{"compound": "ScAl5N6", "space_group": "C2/m", "system": "-1% uniaxial strain along [010]", "method": "mBJ", "remark": "doubtful", "electron band mass [m0]": 0.61}
{"compound": "ordered MoSe0.25Te1.75", "space_group": "P3m1", "method": "optB88-vdW", "electron band mass [m0]": 0.85}
{"compound": "Ge2Sb2S5", "space_group": "P-3m1", "method": "rev-vdW-DF2", "electron band mass [m0]": 0.21}
{"compound": "HfSnO4", "space_group": "P2/c", "system": "-2.4% biaxial strain in the (010) plane", "method": "DFT (PBE)", "electron band mass [m0]": 0.46}
{"compound": "erniggliite (Tl2As2SnS6)", "system": "+1.2% biaxial strain in the (0001) plane", "method": "DFT-LDA", "electron band mass [m0]": 0.45}
{"compound": "alpha-Ga4GeO8", "system": "+6.75% shear strain between [010] and [001]", "method": "DFT (PBEsol)", "electron band mass [m0]": 0.26}
{"compound": "CaCH2S3Cl", "space_group": "C2/m", "method": "DFT (PBEsol)", "electron band mass [m0]": 0.64}
{"compound": "HfZrSi2O8", "space_group": "Amm2", "system": "at 1.5 GPa", "method": "DFT (PBE)", "electron band mass [m0]": 0.38}
{"compound": "MgAg2SiTe4", "space_group": "I-4", "method": "DFT (PBEsol)", "electron band mass [m0]": 0.10}
{"compound": "Bi2FeAlO6", "space_group": "R3", "system": "+2.4% biaxial strain in the (11-20) plane, other dimensions held", "method": "revTPSS", "remark": "doubtful", "electron band mass [m0]": 6.07}
{"compound": "Ba3SeTe2", "space_group": "P3m1", "system": "P3m1 order with 31% unlike pairs", "method": "DFT (PBE)", "electron band mass [m0]": 0.53}
{"compound": "Mg3S2Se", "space_group": "P-6m2", "method": "DFT (PBEsol)", "electron band mass [m0]": 0.48}
{"compound": "Sc2Ge2S5", "space_group": "P-3m1", "method": "r2SCAN+rVV10", "electron band mass [m0]": 0.41}
{"compound": "Ba2LaNbO6", "space_group": "C2/m", "method": "DFT (PBEsol)", "electron band mass [m0]": 0.78}
{"compound": "CuAlI3Br", "space_group": "Cm", "system": "at 1 GPa", "method": "DFT-LDA", "electron band mass [m0]": 0.53}
{"compound": "W2Mo2S7Se", "space_group": "Pm", "method": "MS2", "electron band mass [m0]": 0.56}